Simulation summary

[G0W0@r2SCAN, before the exciton] trigonal CdMg2O3 (space group P-3m1): computed fundamental gap from G0W0 without electron–hole interaction = 4.38 eV